Compound  System  Method  Remark  Result
missing O atom with N added, near the boundary of amorphous SiO2 on amorphous InGaZnO4  3.3 Å into the amorphous InGaZnO4 from interface 1  HSE06  one site in one model; a metastable level; the glass itself may hold the carrier; the passivant doesn't stay bonded at the defect; includes a wider rearrangement of the stack; an unsure charge correction; its depth differs with its charge; this method missed its lab check  +4/+3 CTL referenced to the VBM of amorphous InGaZnO4 2.44 eV
near-interface oxygen vacancy in a-Al2O3/a-InGaZnO4  3.1 Å into the amorphous Al2O3 from interface 2, at a site bonded to 3 Al  HSE06  one site in one model; one charge is only metastable; this method missed its lab check  +1/0 CTL referenced to the VBM of amorphous InGaZnO4 3.54 eV; (+1/0) charge transition level below the CBM of amorphous InGaZnO4 -0.92 eV; +1/0 CTL referenced to the VBM of amorphous Al2O3 3.30 eV; (+1/0) charge transition level below the CBM of amorphous Al2O3 2.14 eV